First-principles data

sX-LDA run on RbNaPb2P2 (P3m1) finished: calculated lowest direct bandgap = 0.750 eV
PBEsol run on Fe2Co3Zn (P-3m1) finished: calculated density = 8.899 g/cc, nearest-neighbor distance averaged over all atoms = 2.399 Å, unit cell dimension a = 3.960 Å, length of lattice vector c = 9.727 Å, Zn-site bond length averaged over the 8 nearest neighbours = 2.442 Å
PET-OMat-S (machine-learned potential) run on TaMoSi3C5 (P3m1) finished: C44 = 29.48 GPa, isotropic Poisson ratio (VRH) = 0.342, polycrystalline longitudinal elastic wave velocity vl = 6.969 km/s, transverse elastic wave velocity in the polycrystal = 3.412 km/s, Debye temperature from elastic constants = 502.4 K
PBEsol run on La6FeCoSn2 (I4mm), -3% [100] uniaxial strain, lateral dimensions fixed finished: electronic DOS in a window of about ±0.2 eV centered on the Fermi energy = 0.661 states/eV per atom, ΔE vs. the undeformed cell = 8.705 meV/atom, uniaxial normal stress (compression negative) = -3.361 GPa
PBEsol run on CsS3Br (R3m) (remark: doubtful) finished: hole effective mass (harmonic mean over directions) = 2.370 m₀
TPSS run on rock-salt ScN (Fm-3m), -0.5% biaxial strain in the (001) plane finished: electronic DOS in a window of about ±0.2 eV centered on the Fermi energy = 0.017 states/eV per atom
SCAN0 run on TiGeO4 (I-4) finished: calculated bandgap = 7.32 eV
PBEsol+D3 run on SnBr4 (C2/c), at 8 GPa finished: me* = 0.32 m₀